First-principles data

crystal  case  functional  remark  result
bare alpha-Al2O3 (0001)  surface Al atom (bonded to 3 O, and to C of the adsorbate; 0.3 Å above the adsorbate-free surface's top heavy atom) beside intact adsorbed benzene, coverage 0.73 per nm²  HSE06 ΔSCF on r2SCAN+rVV10 geometries  its calibration, in a metal, may not carry over  Al 2p3/2 XPS peak position on a binding-energy scale zeroed at the adsorbate-free surface's vacuum level and calibrated with one measured line 78.49 eV
bare RuAl (110) substrate  surface Al atom (bonded to 6 Ru and 3 Al, and to C and Mo of the adsorbate; 0.1 Å below the adsorbate-free surface's top heavy atom) beside reacted Mo(CO)6 (split into C5MoO5 (on Al and Ru) and CO (on Al and Ru)), coverage 1.00 per nm²  r2SCAN ΔSCF on r2SCAN+rVV10 geometries  its lab check passed, but had no case like this; its calibration, in a metal, may not carry over; other products may be lower  BE(Al 2p3/2) relative to the Fermi edge with single-line experimental calibration 72.33 eV
bare NiAl (110) substrate  surface Al atom (bonded to 6 Ni and 4 Al, and to F of the adsorbate; 0.1 Å above the adsorbate-free surface's top heavy atom; one of 2 alike) beside reacted F2 (split into 2 × F (on Al)), coverage 1.08 per nm²  PBEsol ΔSCF on r2SCAN+rVV10 geometries  its lab check passed, but had no case like this; its calibration, in a metal, may not carry over; other products may be lower  BE(Al 2p3/2) relative to the Fermi edge with single-line experimental calibration 72.95 eV
clean (111) surface of aluminum  surface Al atom (bonded to 6 Al, and to Cl and Mo of the adsorbate; 0.4 Å above the adsorbate-free surface's top heavy atom) beside intact adsorbed MoO2Cl2, coverage 0.91 per nm²  r2SCAN ΔSCF on r2SCAN+rVV10 geometries  its lab check passed, but had no case like this; partly dissociated, with a bond stretched by over 18%; at best metastable, as a reacted form is lower  BE(Al 2p3/2) relative to the Fermi edge with single-line experimental calibration 73.12 eV; ΔBE(Al 2p3/2) vs. the substrate peak 0.47 eV; initial-state contribution to the Al 2p3/2 core-level shift relative to the substrate peak 0.47 eV; core-hole screening contribution to the Al 2p3/2 BE shift relative to the substrate signal 0.00 eV